Calculated properties

Calculations on S₂Zr (space group Fd3̄m) with DFT (r2SCAN) yield a mean on-site interatomic force constant (IFC) for Zr of 168 N/m and a mean on-site interatomic force constant (IFC) for S of 123 N/m.
With DFT (r2SCAN), we obtain for ordered Ba₀.₂₅Sr₂.₇₅AlO₄F (space group P422) a mean on-site interatomic force constant (IFC) for Ba of 109 N/m, a mean on-site interatomic force constant (IFC) for Sr of 128 N/m, a mean on-site interatomic force constant (IFC) for Al of 454 N/m, a mean on-site interatomic force constant (IFC) for O of 177 N/m and a mean on-site interatomic force constant (IFC) for F of 79 N/m.
Calculations on Cr₄F₁₁O (space group C2) with r²SCAN+U yield a mean on-site interatomic force constant (IFC) for Cr of 422 N/m, a mean on-site interatomic force constant (IFC) for O of 163 N/m and a mean on-site interatomic force constant (IFC) for F of 154 N/m.
Calculations on K2Mg(SeO3)2 (space group R-3m) with DFT (r2SCAN) yield a mean on-site interatomic force constant (IFC) for K of 40 N/m, a mean on-site interatomic force constant (IFC) for Mg of 138 N/m, a mean on-site interatomic force constant (IFC) for Se of 603 N/m and a mean on-site interatomic force constant (IFC) for O of 223 N/m.
With r²SCAN+U, we obtain for NbO₄V (space group P2/c) a mean on-site interatomic force constant (IFC) for Nb of 453 N/m, a mean on-site interatomic force constant (IFC) for V of 272 N/m and a mean on-site interatomic force constant (IFC) for O of 215 N/m.
Calculations on InSi23 (space group Pm-3n) with DFT (r2SCAN) yield a mean on-site interatomic force constant (IFC) for In of 27 N/m and a mean on-site interatomic force constant (IFC) for Si of 195 N/m.
Calculations on B₄Ga₃O₁₂Sr (space group R32) with DFT (r2SCAN) yield a mean on-site interatomic force constant (IFC) for Sr of 137 N/m, a mean on-site interatomic force constant (IFC) for Ga of 207 N/m, a mean on-site interatomic force constant (IFC) for B of 554 N/m and a mean on-site interatomic force constant (IFC) for O of 325 N/m.
With r²SCAN+rVV10, we obtain for Mg₃SnTe₄ (space group P2/c) a mean on-site interatomic force constant (IFC) for Mg of 42 N/m, a mean on-site interatomic force constant (IFC) for Sn of 59 N/m and a mean on-site interatomic force constant (IFC) for Te of 66 N/m.
With DFT (r2SCAN), we obtain for Ag₃O (space group P3̄1m) a mean on-site interatomic force constant (IFC) for Ag of 96 N/m and a mean on-site interatomic force constant (IFC) for O of 90 N/m.
Calculations on CuInLa (space group P6̄2m) with DFT (r2SCAN) yield a mean on-site interatomic force constant (IFC) for La of 79 N/m, a mean on-site interatomic force constant (IFC) for Cu of 49 N/m and a mean on-site interatomic force constant (IFC) for In of 79 N/m.
With DFT (r2SCAN), we obtain for AgInMn₂S₄ (space group I4̄2m) a mean on-site interatomic force constant (IFC) for Ag of 46 N/m, a mean on-site interatomic force constant (IFC) for Mn of 108 N/m, a mean on-site interatomic force constant (IFC) for In of 159 N/m and a mean on-site interatomic force constant (IFC) for S of 129 N/m.
Calculations on SrFe2OS2 (space group Pmmn) with DFT (r2SCAN) yield a mean on-site interatomic force constant (IFC) for Sr of 83 N/m, a mean on-site interatomic force constant (IFC) for Fe of 156 N/m, a mean on-site interatomic force constant (IFC) for O of 173 N/m and a mean on-site interatomic force constant (IFC) for S of 120 N/m.
Calculations on B₄Rh₅Sr₂ (space group Fmmm) with DFT (r2SCAN) yield a mean on-site interatomic force constant (IFC) for Sr of 95 N/m, a mean on-site interatomic force constant (IFC) for Rh of 220 N/m and a mean on-site interatomic force constant (IFC) for B of 145 N/m.
With DFT (r2SCAN), we obtain for AsCrMn (space group P4/nmm) a mean on-site interatomic force constant (IFC) for Cr of 112 N/m, a mean on-site interatomic force constant (IFC) for Mn of 66 N/m and a mean on-site interatomic force constant (IFC) for As of 131 N/m.
With r²SCAN+rVV10, we obtain for AsInS₃ (space group Pnma) a mean on-site interatomic force constant (IFC) for In of 139 N/m, a mean on-site interatomic force constant (IFC) for As of 127 N/m and a mean on-site interatomic force constant (IFC) for S of 114 N/m.
Calculations on C₂CdK₂O₆ (space group R3̄m) with DFT (r2SCAN) yield a mean on-site interatomic force constant (IFC) for K of 50 N/m, a mean on-site interatomic force constant (IFC) for Cd of 140 N/m, a mean on-site interatomic force constant (IFC) for C of 856 N/m and a mean on-site interatomic force constant (IFC) for O of 366 N/m.